Simulation summary

transition-state theory on optB88-vdW//r2SCAN+rVV10 gives the reaction HfCp(NMe2)3 → C11H22HfN3* + H* (by C-H scission; HfCp(NMe2)3 = (cyclopentadienyl)tris(dimethylamido)hafnium) at a full inhibitor layer of diethyl sulfide (bound by Et2S → C4H9S* + ½ H2; 2.7 per nm²) on bare Cu(111) (1.48 nm² cell, gas at 10 Pa) (remark: not checked against measurements; a product has no bond to the surface, and might desorb; an unconfirmed saddle; assumes that the H is carried off; with estimated vibrations) a log10 of the net rate per site in s⁻¹ at 150 °C, ignoring competing reactions of -7.4, a log10 of the net rate per site in s⁻¹ at 250 °C, ignoring competing reactions of -6.5 and a log10 of the net rate per site in s⁻¹ at 350 °C, ignoring competing reactions of -5.8.
DD-RSH-CAM gives a Cl substitutional on N in sinoite (N2OSi2) (remark: a charge may not be stable; the host's gap may be too wide) an acceptor ionization energy (0/-) of 5.38 eV, an acceptor level (0/-) below Ec of 2.73 eV, a double acceptor level (-/2-) above Ev of 5.61 eV and a double acceptor level (-/2-) below Ec of 2.50 eV.
DFT-r2SCAN gives Si-site As at the symmetric tilt grain boundary with (103) boundary plane and [010] tilt axis in C11b MoSi2 (1 solute atom per 0.99 nm²) (remark: not checked against measurements) an effect of solute on work of separation, per solute atom, Rice-Wang (positive = cohesion-enhancing, negative = embrittling), ground-state solute site on either fracture surface of -1.31 eV, a change in the Griffith work of interfacial separation due to the solute (most stable site on either fracture surface) of -0.21 J m⁻² and a FS segregation energy of the solute from a substitutional site in bulk MoSi2, minimum-energy site on either fracture surface (negative = bound) of -1.42 eV.
r2SCAN+rVV10 gives Be-doped wurtzite Zn0.67Mg0.33O with Be on 16.7% of cation sites (unstressed, disorder represented by a single Zn24Mg16Be8O48 quasirandom cell) a mean qB(Zn) of 1.27 e, a mean qB(Mg) of 1.73 e, a mean qB(Be) of 1.76 e and a mean qB(O) of -1.51 e.
scalar-relativistic r2SCAN predicts that a free pair of neutral neon and cesium atoms (pair potential normalized to the Coulomb repulsion of the bare nuclei, lowest electronic state obtained) (remark: not checked against measurements) has a screening function at an interatomic distance of 3.25 Å of 1.36e-05.
rev-vdW-DF2 predicts that AlH3(NMe3) adsorbed on bare NiAl(110) (molecular adsorption, coverage 1.08 nm⁻²) (remark: the same calculation in r2SCAN+rVV10 missed its lab check) has an adsorption energy, defined as E(adsorbate/surface) − E(surface) − E(free adsorbate) of -1.94 eV.
ωB97X-D3(BJ) gives gaseous Ni(acac)⁻ (triplet, anion of: (acetylacetonato)nickel) a Hirshfeld partial charge on nickel of -0.46 e, a Hirshfeld fragment charge q(acac) of -0.54 e, a Hirshfeld spin density on Ni of 1.88 and a Hirshfeld spin population on the acetylacetonato ligand of 0.11.
DFT-r2SCAN predicts that substitutional Co on the Zn site at the (111) intrinsic stacking fault in TeZn (F-43m) (q = 0) has a magnetic moment of Co at the site nearest the fault plane of 2.41 Bohr magnetons and a m_Co away from the fault (bulk-like site) of 2.40 Bohr magnetons.